Task: estimate the PBEsol result for Ga2Al4P3Sb3 (P-4m2) (-3.6% biaxial strain in the (001) plane, other dimensions held) (remark: doubtful: the gap is so narrow that the bands may be inverted).
Answer: mh* (harmonic average over directions) 0.207 m_0

Q: What does rVV10 give for C5H4Br2OS2 (C2/c) (at 3 GPa)?
A: The mh* (harmonic average over directions) is 0.750 m_0.

Q: What does PBEsol give for CsNaBi2Ti4O12 (Amm2) (-1.5% biaxial strain in the (001) plane, other dimensions held) (remark: doubtful)?
A: The mh* (harmonic average over directions) is 1.454 m_0.

Q: What does LDA give for SrSiCl6 (Fm-3m) (on the lattice of BaSiCl6) (remark: doubtful)?
A: The mh* (harmonic average over directions) is 2.243 m_0.

Task: estimate the r2SCAN+D3(BJ) result for CH3F2NOS (P-1) (at 1 GPa) (remark: doubtful: two programs disagree under rVV10).
Answer: mh* (harmonic average over directions) 5.596 m_0

Task: estimate the r2SCAN result for ScCsSe2O8 (P-3m1) (remark: doubtful: two programs disagree under PBEsol).
Answer: mh* (harmonic average over directions) 2.915 m_0

Q: What does PBEsol give for Y3GaO6 (Cmc21) (at 5 GPa) (remark: doubtful)?
A: The mh* (harmonic average over directions) is 1.807 m_0.

Task: estimate the vdW-DF2 result for IrSi4O10 (P4/ncc).
Answer: mh* (harmonic average over directions) 3.486 m_0 and maximum site-projected spin moment 1.730 μ_B

Q: What does PBEsol give for Cs2LiNF6 (Fm-3m) (remark: doubtful)?
A: The mh* (harmonic average over directions) is 4.514 m_0.

Q: What does PBEsol give for PbBeZn2S4 (P3m1) (remark: doubtful: the gap is so narrow that the bands may be inverted)?
A: The mh* (harmonic average over directions) is 0.530 m_0.

Q: What does PBEsol give for β-lithium nitride?
A: The mh* (harmonic average over directions) is 1.148 m_0.

Q: What does BLYP give for indium monosulfide (Pnnm) (+3% shear strain between [010] and [001])?
A: The mh* (harmonic average over directions) is 0.563 m_0.

Task: estimate the LDA result for Pb2YSbO6 (Fm-3m) (remark: doubtful).
Answer: mh* (harmonic average over directions) 1.676 m_0

Task: estimate the mBJ result for α-oxygen (at 1.5 GPa) (remark: doubtful).
Answer: mh* (harmonic average over directions) 7.135 m_0

Task: estimate the PBEsol result for Mg4ZnS5 (R3m) (-1.5% uniaxial strain along [11-20]).
Answer: mh* (harmonic average over directions) 0.632 m_0, strain energy 0.985 meV per atom and longitudinal stress in uniaxial tension (+) or compression (−) -0.914 GPa

Q: What does LDA give for BaSrTl4S4 (P2/m)?
A: The mh* (harmonic average over directions) is 0.322 m_0.